First-principles data

At the r²SCAN level, Ga on Si's site near the interface of Si3N4 on the polar faces of Al0.25Ga0.75N (1.9 Å into the amorphous Si3N4 from interface 1, the metal face, (0001), of Al0.25Ga0.75N against Si3N4, at a site bonded to 4 N, Fermi level at the VBM of Al0.25Ga0.75N, against α-Ga and Si) (remark: one site in one model; the defect moves or rebonds away from this site; not checked against measurements) shows a formation energy (charge 0) of 3.49 eV and a formation energy (charge -1) of 4.23 eV.
According to optB88-vdW//rev-vdW-DF2, the reaction N2H4* → 2 NH2* on Ru(0001) precovered with 2.0 tmm per nm² (1.02 nm² cell, tmm: trimethylenemethane) (remark: the same calculation in rev-vdW-DF2 missed its lab check on clean surfaces' barriers) has an activation barrier from the adsorbed reactant of 0.25 eV, a reverse activation barrier from the separately adsorbed products of 2.11 eV and an energy of the transition state less that on the clean surface, both relative to the gas of 0.37 eV.
At the B3LYP-D4/C-PCM level, the third transition state in the aqueous cleavage of the Si-O bond of Si(OH)3-OGa(OH)2(H2O) (a cluster model of a silicate of Ga) by acid hydrolysis with H3O⁺ (3 further explicit waters, etchant at 1 mol/L, associative path; at this point: Si-O breaks) shows a magnitude of the imaginary frequency of 112 cm-1.
At the rev-vdW-DF2//r2SCAN+rVV10 level, the etch step (*C)2(*CH)CH + CH3(g) → (*C)2(*CH)C• + CH4(g) (CH3• taking H) on diamond(100)-(2×1), with one H on each dimer atom (1.01 nm² cell) (remark: not checked against measurements) shows an adsorption energy before reaction (negative if bound) of -0.12 eV, a reaction energy (from the separated reactants to the separated products) of -0.14 eV, a reaction energy (from the separated reactants to the adsorbed products, before desorption) of -0.28 eV and a desorption energy of the gaseous product of 0.14 eV.
According to DD-r2SCAN + one-dimensional multiphonon theory with HSE06 coupling, substitutional tungsten on the hafnium site neighboring the hydrogen interstitial in HZO [Pc] (spin-polarized, total moment 2 μB at charge state +1 and 1 μB at charge state 0, not the lowest-energy structure but a metastable one at charge state 0) (remark: a lower electronic state was found; from an extrapolated curve; near or past the s-wave limit, so it only shows fast capture; such values missed their lab check badly, and real capture can be far faster) has a direct multiphonon capture cross-section at 300 K (electron capture at charge +1) of 1.8e-13 cm².
According to harmonic transition-state theory on optB88-vdW//rev-vdW-DF2, the reaction RhCp(CO)2* → RhCp(CO)* + CO* on Rh(211) (remark: the same calculation in rev-vdW-DF2 missed its lab check on barriers; a bond is so stretched that an adsorbate may be little more than its pieces; the path may not begin at the reactant's pose; it probably has a faster way to split) has a log10 of the forward rate constant in s⁻¹ (200 °C) of 11.3, a log10 of the forward rate constant in s⁻¹ (300 °C) of 11.6 and a log10 of the forward rate constant in s⁻¹ (400 °C) of 11.8.
At the r²SCAN level, interstitial hydrogen in amorphous indium niobium oxide (In:Nb = 5:1) (hydroxyl O bridging two In at 2.22 and 2.27 Å and one Nb at 2.26 Å, 1.72 Å between H and the next-closest O, defect in the -1 state) (remark: a learned potential made the glass; this method's wavenumbers just missed their lab check) shows a harmonic O-H stretch wavenumber of 3410 cm-1, a O-H bond length of 0.979 Å and a Bader charge of H of 0.61 e.
According to r²SCAN, the asymmetric 40.5° grain boundary (5 -14 3)/(-5 -13 6) (Σ23) in fcc Ag has an excess volume per area of 0.35 Å.
At the TASK level, B-for-Si substitution near the Si$_{3}$N$_{4}$/Si(001) interface (located in Si, interface 1 at a distance of 9.3 Å) (remark: one site in one model; shallow levels aren't counted) shows a stable charge across the gap of Si of -1 e.
According to rev-vdW-DF2, PH3 adsorbed on TiN(111), with a full layer of F in the places of the next N (coverage 1.08 per nm², intact) (remark: not checked against measurements; an idealized termination) has an adsorption energy (negative if bound) of -0.15 eV.
According to r²SCAN, interstitial hydrogen in amorphous indium hafnium oxide (In:Hf = 5:1) (charge state -1, H–In bond lengths 1.80, 1.88 and 2.20 Å, nearest H–O distance 2.19 Å) (remark: a learned potential made the glass; this method's wavenumbers just missed their lab check) has a highest harmonic wavenumber of H of 1752 cm-1 and a Bader charge of H of -0.44 e.
According to HSE06, a vacant In site close to the coherent, pseudomorphic In$_{0.5}$Ga$_{0.5}$As/InP(001) interface (8.1 Å from interface 1 on the In$_{0.5}$Ga$_{0.5}$As side, site with 4 As neighbors) (remark: one site in one model; a metastable level; the defect moves or rebonds away from this site; this method missed its lab check) has a transition level above valence band of InP (0/-1) of 0.75 eV and a transition level below conduction band of InP (0/-1) of 0.57 eV.
According to PBEsol ΔSCF on HSE06 geometries, a Si atom (bonded to 3 Si at 2.37 to 2.45 Å; 3.2 Å from the defect's centre; 0.8 Å into the Si from the interface) at an O vacancy with added F (charge -1; 2.1 Å into the amorphous Si4O5N2 from the interface) in a stack of Si$_{4}$O$_{5}$N$_{2}$/Si(001) interface (remark: atoms' shifts narrowly missed their lab check; one small model of the interface; the frozen core made Si's shifts 12% too large in test molecules) has a core-level Si 2p binding-energy shift (relative to the same atom without the defect) of -2.05 eV, an initial-state part of the Si 2p shift (relative to the same atom without the defect) of -1.70 eV and a final-state (screening) part of the Si 2p shift (relative to the same atom without the defect) of -0.35 eV.
At the HSE06 at r2SCAN's lattice level, C on O's site next to La on Hf's site in monoclinic HfO2 [P21/c] (charge 0, at a 4-fold site of O, C1 symmetry) shows a bond length C-O (at the defect) of 1.399 Å.
At the optB86b-vdW on r2SCAN geometries level, vacancy-assisted sodium migration in tantalum hemicarbide [P$\bar{3}$m1] (occupying the Ta lattice site, associated with a missing Ta atom) (remark: not checked against measurements) shows a solute-vacancy binding energy (positive if they attract) of 1.33 eV.
According to HSE06 on r2SCAN+rVV10 geometries, Ga-Lu co-doped h-BN-like AlN (4.17% Ga, 4.17% Lu of cation sites), constrained to be planar (zero pressure, one Al$_{44}$Ga$_{2}$Lu$_{2}$N$_{48}$ SQS) (remark: not checked against measurements) has a highest filled level relative to the wurtzite phase's (aligned at the anions) of 1.21 eV and a lowest empty level relative to the wurtzite phase's (aligned at the anions) of 0.23 eV.
According to PBEsol on r2SCAN geometries, the recoil ejection of Cu from the surface of pristine Cu(100) after an uptake of 3.9 Cl atoms nm⁻² (out-of-plane outward kick to Cu, surface bonds 8 Cu-Cu and 1 Cu-Cl, 1.69 Å below the highest atom, 1.01 nm² cell, T 0 K) (remark: the same calculation in r2SCAN missed its lab check on differences between elements' cohesive energies) has a frozen-atom removal energy (to take neutral Cu far away with every atom frozen) of 4.66 eV.
According to LDA, vacancy-compensated Be-doped Pca2₁ Hf$_{0.5}$Zr$_{0.5}$O$_{2}$, Be on 3.12% of cation sites and vacancies on 1.56% of O sites (ε = 0% (biaxial), (001) film, Zr$_{16}$Hf$_{15}$BeO$_{63}$ SQS supercell, uniform P reversal, oxygen moving across the cation planes via a Pbcm structure) (remark: the same calculation in r2SCAN+rVV10 missed its lab check; real films switch at far lower fields) has an intrinsic coercive field from the path's steepest slope (forward) of 15.4 MV/cm and an intrinsic coercive field from the path's steepest slope (backward) of 15.5 MV/cm.
At the HSE06 level, substitutional silicon on the phosphorus site in gallium phosphide (charge 0, spin 1/2, about Cs symmetry, nucleus: Ga with 3 P at 2.34 to 2.36 Å and 1 Si at 2.45 Å, 2.45 Å from the atom with the most spin) (remark: probably depends on the cell's size; sensitive to the k-mesh; the isotropic part lacks core polarization) shows an isotropic ⁶⁹Ga hyperfine coupling a of 23.9 MHz and an axial ⁶⁹Ga hyperfine coupling b (A∥ = a + 2b) of 40.4 MHz.
According to RPBE//r2SCAN+rVV10, the removal of one surface atom as WF5(g) on W(110)-(2×1)-O (0.5 ML, threefold hollow sites) after adsorption of 21.2 F atoms/nm² (1.13 nm² supercell) (remark: not checked against measurements; a rebuilt layer, which a real surface needn't reach; an upper bound) has a removal energy (at the easiest site found, with any ligands taken from the surface) of 1.37 eV.
At the harmonic transition-state theory on rev-vdW-DF2 level, the reaction SiH3N(CH3)2* → N(CH3)2* + SiH3* on Si-terminated CoSi2(111) precovered with 3.4 acac per nm² (1.49 nm² cell, acac: acetylacetonate) (remark: this method missed its lab check on clean surfaces' barriers; the surface itself rearranges; the layer rearranges into a lower form than its reference; an adsorbed state may be short-lived; it may split as it lands; the layer has a lower arrangement that the search missed; counts from the reactant's rearranged layer; the top may be too high, as its layer is in a higher form than the reactant's; may be too fast, as any rise to the separated fragments isn't counted) shows a log10 of the forward rate constant in s⁻¹ (200 °C) of -8.1, a log10 of the forward rate constant in s⁻¹ (300 °C) of -5.1 and a log10 of the forward rate constant in s⁻¹ (400 °C) of -3.0.
At the r²SCAN level, a Ga atom (bonded to 5 O; 3.85 Å from the defect) at an O vacancy (charge 0; the missing O was bonded to 3 In and 1 Ga; nearest metals In at 1.7 Å, Ga at 2.1 Å, In at 2.3 Å, In at 2.4 Å and Ga at 3.0 Å) in amorphous In-Ga-O with In:Ga = 1:2 (remark: not checked against measurements; a learned potential made the glass; with the core hole its sign may differ) shows an initial-state Ga 1s binding-energy shift (relative to its element's mean in the defect-free film) of -0.14 eV and an initial-state Ga 1s binding-energy shift (relative to the same atom without the defect) of 0.17 eV.
At the r2SCAN+rVV10//rev-vdW-DF2 level, atomic F adsorbed on Ru/Si-terminated CsCl-type RuSi(110) precovered with 15.4 F per nm² (supercell area of 0.97 nm²) (remark: the same calculation in rev-vdW-DF2 missed its lab check on clean surfaces; the surface itself rearranges; the layer rearranges into a lower form than its reference; an adsorbed state may be short-lived; the layer has a lower arrangement that the search missed; the search may have missed a lower arrangement of the layer; may include a further rebuilding of the surface; the layer is metastable) shows an adsorption energy (negative if bound) of -4.03 eV.
According to DD-r2SCAN, substitutional bismuth on the aluminum site in rhombohedral lanthanum aluminate (spin state with total moment 1 μB for defect charge +1 and 0 μB for defect charge 0) (remark: one charge is never the lowest (negative U); such barriers missed their lab check, and real ones can be far lower) has a classical capture barrier from the configuration-coordinate curves (electron capture at charge +1) of 1.22 eV, a Marcus capture barrier (electron capture at charge +1) of 0.50 eV, a classical capture barrier from the configuration-coordinate curves (hole capture at charge 0) of 1.31 eV and a Marcus capture barrier (hole capture at charge 0) of 0.87 eV.
At the r²SCAN level, an O vacancy–N complex in the interface region of Al$_{2}$O$_{3}$ on the As-terminated (001) surface of In$_{0.5}$Ga$_{0.5}$As (1.0 Å inside the amorphous Al$_{2}$O$_{3}$ layer from interface 1, the top As-terminated (001) In$_{0.5}$Ga$_{0.5}$As face) (remark: one site in one model; shallow levels aren't counted) shows a stable charge across the gap of In0.5Ga0.5As of -1 e.
According to transition-state theory on PBEsol with r2SCAN+rVV10's prefactor, Rh/Au(100) (single adatom) (remark: the same calculation in r2SCAN+rVV10 missed its lab check on barriers; the adatom is metastable, as it's lower once it enters or rearranges the surface; functionals disagree on its spin) has a rate per path of hopping in the easiest direction (25 °C) of 2.5e-11 s⁻¹, a rate per path of hopping in the easiest direction (100 °C) of 1.1e-06 s⁻¹, a rate per path of hopping in the easiest direction (250 °C) of 0.23 s⁻¹ and a rate per path of hopping in the easiest direction (400 °C) of 200 s⁻¹.
According to r2SCAN on HSE06 geometries, substitutional scandium on the gallium site neighboring the nitrogen self-interstitial in gallium nitride (charge 0, spin 1/2, about C1 symmetry, nucleus: Sc with 5 N at 2.01 to 2.16 Å, part of the defect, 2.01 Å from the atom with the most spin) (remark: transition-metal guests' couplings missed their lab check) has an isotropic ⁴⁵Sc hyperfine coupling a of -13.4 MHz and an axial ⁴⁵Sc hyperfine coupling b (A∥ = a + 2b) of 3.03 MHz.
According to HISS, substitutional nitrogen on the oxygen site in magnesium oxide (spin state with total moment 0 μB for defect charge +3 and 1 μB for defect charge +2) (remark: it has rearranged away from the named sites; a lower electronic state was found; one charge is never the lowest (negative U); such values missed their lab check) has a vertical emission energy if radiative (electron capture at charge +3) of 1.92 eV and a vertical photoionization energy (hole release from charge +3) of 5.89 eV.
At the r²SCAN level, substitutional magnesium on the gallium site in monoclinic gallium oxide (Wyckoff position 4i, 6-fold coordinated by O, average bond length 2.00 Å) shows a distance from the Mg atom to its nearest neighbour, O (charge +1) of 1.98 Å and a displacement of the Mg atom from the lattice site (charge +1) of 0.11 Å.
According to ωB97M-V/SMD//B3LYP-D4 with no outer waters, the aqueous conversion of [Sn(NH3)(H2O)4]²⁺ (roughly square pyramidal, singlet) to [Sn(NH3)(H2O)5]²⁺ (pentagonal pyramidal, singlet) (stoichiometry completed with H₂O(l)) (remark: not checked against measurements) has a standard Gibbs energy change at 25 °C of 3.9 kJ/mol.
At the DD-RSH-CAM level, interstitial Co in MgZnO2 [Pmc21] (an ordered alloy) (remark: a lower state may be missing; less sure for a partly filled d or f shell; the host's gap may be too wide; this method missed its lab check) shows a transition level above valence band (+3/+2) of 1.00 eV, a transition level below conduction band (+3/+2) of 4.73 eV, a transition level above valence band (+2/0) of 5.33 eV and a transition level below conduction band (+2/0) of 0.40 eV.
According to ωB97M-V/SMD//B3LYP-D4, NH$_{4}$⁺-assisted cleavage by F⁻ of the Si–Ge bond in a SiH(GeH$_{3}$)(OH)-GeH$_{3}$ cluster representing SiGe in water (1 M pre-complexed etchant, +3 explicit H2O, associative route) (remark: this method missed its lab check) has an electronic energy of the reactant complex relative to the separated reactants of -48.5 kJ/mol, an electronic energy of the first intermediate relative to the separated reactants (adduct) of -36.3 kJ/mol, an electronic energy of the second transition state relative to the separated reactants (Si-Ge breaks) of -19.0 kJ/mol, an electronic energy of the second intermediate relative to the separated reactants (with the bond broken and a new group on the center) of -30.6 kJ/mol, an electronic energy of the third transition state relative to the separated reactants (H transfer) of -11.4 kJ/mol and an electronic energy of the product complex relative to the separated reactants of -107.6 kJ/mol.